Compound  Space group  System  Functional  (2+/0) transition level above the valence band [eV]  (0/-) acceptor level above the valence band [eV]  (-/2-) double acceptor level above the valence band [eV]
wurtzite AlN  P63mc  Ge on Al's site next to Hf on Al's site  DFT (r2SCAN)  3.32  4.13  4.80